Co₂Pt₂Ni₅ (C2/m, #12) | DFT (PBEsol) | mean atomic volume 11.6 Å³ per atom
V₂SnO₆ (P3̄1m, #162), (112̄0) slab, 4.9 Å film | HSE06 hybrid DFT | calculated band-gap energy 2.41 eV